Calculated properties

r2SCAN ΔSCF on r2SCAN+rVV10 geometries gives a C atom (bonded to 2 H and 2 C; one of 2 alike) of intact adsorbed BuNH2 on pristine TiN (100) facet (coverage 0.86 per nm²) (remark: not checked against measurements) an initial-state part of the C 1s shift (relative to C bonded to 2 H and 2 C in gaseous BuNH2, 1.52 and 1.52 Å from its heavy neighbours, after adding the adsorbate-free surface's work function) of 0.66 eV.